Task: estimate the PBE result for BaIn2Sn4 (space group Cc).
Answer: net magnetic moment μ 0.0 μ_B/atom